optB88-vdW//rev-vdW-DF2 gives surface-bound Al(CH3CH(CH2)CH3)3 on RuAl(100) with aluminum termination (remark: the same calculation in rev-vdW-DF2 missed its lab check) an adsorption energy (negative values indicate binding) of -1.65 eV and a formation energy E_f with respect to solid aluminum and gaseous CH4 and H2 of 5.93 eV.

r2SCAN+rVV10 on r2SCAN geometries gives an extra Co atom in hydrogenated amorphous silicon nitride (SiN:H) with 20% H (Fermi level at mid-gap) (remark: not checked against measurements; the glass is a bond-switching model; no lower charge was tried) an equilibrium charge state of 0.00 e.

r2SCAN+rVV10 gives non-polar orthorhombic (Pbcn) HfO2 with uncompensated vacancies on 1.56% of the O sites (clamped to the polar phase's (001) plane at -2% biaxial strain, in its own lowest orientation, Hf32O63 cell) a V per cation of 35.96 Å^3 and a σin-plane, mean (+ tensile, − compressive) of -2.5 GPa.

HSE06 gives Al on the Si site adjacent to a C interstitial in 4H-SiC (P6_3mc, #186) (4H polytype, charge 0, spin 1/2, on the quasi-cubic site of Si, about Cs symmetry, nucleus: Si with 5 C at 1.84 to 1.98 Å, 1.98 Å from the atom with the most spin) (remark: the isotropic part lacks core polarization) a smallest-magnitude principal value of the ²⁹Si hyperfine tensor of 27.6 MHz, a ²⁹Si hyperfine parameter A2 (principal values ordered by magnitude) of 31.1 MHz and a largest-magnitude principal value of the ²⁹Si hyperfine tensor of 34.7 MHz.

ωB97X-D3(BJ) gives gaseous AsOCl⁺ (doublet, cation of: chlorooxoarsenic) a Hirshfeld charge on As of 0.83 e, a Hirshfeld charge on O of 0.00 e, a Hirshfeld charge on Cl of 0.17 e, a net Hirshfeld spin population at the As site of 0.02, a net Hirshfeld spin population at the O site of 0.88 and a net Hirshfeld spin population at the Cl site of 0.10.

r2SCAN ΔSCF predicts that a Zn atom (neighbours O at 1.91, 1.96, 1.97 and 2.17 Å; nearest metal Zn at 3.02 Å; 2.62 Å from the defect) at interstitial H (charge +1; as a hydroxyl; nearest metals Zn at 2.4 Å, In at 2.6 Å, Zn at 2.6 Å, Zn at 2.8 Å and In at 2.9 Å) in low-density a-InGaZnO4 (ρ = 5.24 g/cm³) (remark: not checked against measurements; a learned potential made the glass; without the cell's charged background, about 0.2 eV higher per unit of positive charge) has a zinc 2p core-level binding energy minus its mean value in the film without defects of 0.38 eV.

rev-vdW-DF2 gives the (10-11) surface of NbSi2 (P6422) (outer planes as cut: Si/Si/Si/Si at depths of 0.0/0.6/0.7/1.3 Å) (remark: not checked against measurements) a specific surface energy (at mid-range chemical potentials) of 2.23 J m⁻², a specific surface energy (Si-poor limit) of 2.39 J m⁻² and a specific surface energy (Si-rich limit) of 2.08 J m⁻².

r2SCAN+rVV10 gives HCl/β-Ga2O3(010) (reconstructed, initially bare, HCl coverage 15.3 nm⁻²) (1.37 nm² cell) (remark: a rebuilt layer, which a real surface needn't reach) a vacuum potential energy step change from the unmodified surface, relative to the deep-slab potential of -0.42 eV.

r2SCAN+rVV10 predicts that one NH3 molecule in SiO2 in the amorphous state (at one cell's bottleneck, in a ring of 10 Si and 10 O atoms, centred 2.48 Å from the nearest atom of the undisturbed glass, closest contact H to O 2.11 Å, at the transition state) (remark: a learned potential made the glass; a lower path may be missing) has a maximum guest harmonic frequency in the frozen-host approximation of 3660 cm^-1, a rigid-host harmonic frequency ω of guest mode 2 (in descending order of frequency) of 3570 cm^-1, a 3rd highest harmonic frequency of the guest (host atoms fixed) of 3470 cm^-1, a guest harm. vib. freq. (4th highest, glass fixed) of 1640 cm^-1, a guest harm. vib. freq. (5th highest, glass fixed) of 1620 cm^-1 and a guest harm. vib. freq. (6th highest, glass fixed) of 1140 cm^-1.

r2SCAN+rVV10 gives a 5-layer stack of WS2 in AbA CaC AbA BaB AbA stacking (sites lettered from the bottom, anions in capitals) (remark: not checked against measurements) an avg. ESP at layer 2 atoms minus avg. ESP at layer 1 atoms (bottom-up numbering) of 60.9 mV, a Δne transferred upwards from layer 1 to layer 2 of -1.75 ×10¹² cm⁻², an avg. ESP at layer 3 atoms minus avg. ESP at layer 2 atoms (bottom-up numbering) of -55.0 mV, a Δne transferred upwards from layer 2 to layer 3 of 1.73 ×10¹² cm⁻², an avg. ESP at layer 4 atoms minus avg. ESP at layer 3 atoms (bottom-up numbering) of -0.9 mV and a Δne transferred upwards from layer 3 to layer 4 of -0.02 ×10¹² cm⁻².

PBEsol predicts that rocksalt-structured Al0.67Sc0.33N with substitutional Gd at a cation fraction of 16.7% (stress-free, one quasi-random Al24Sc16Gd8N48 cell) (remark: not checked against measurements) has an a-axis lattice constant of 4.397 Å.

DD-PBE0 predicts that Cl-doped amorphous In-Zn-O (one Cl_O, In:Zn = 1:1) (at an O site originally bonded to Zn at 1.95 Å, In at 2.05 Å, In at 2.11 Å) (remark: a learned potential made the glass; not checked against measurements; one site in one model; includes a lasting rearrangement of the glass) has an incorporation energy of ½Cl2 into the O vacancy (initial charge 0, final charge +1, Fermi energy at the CBM, negative if exothermic) of -1.51 eV and an incorporation energy of ½Cl2 into the O vacancy (initial charge +2, final charge +1, Fermi energy at the CBM, negative if exothermic) of -2.05 eV.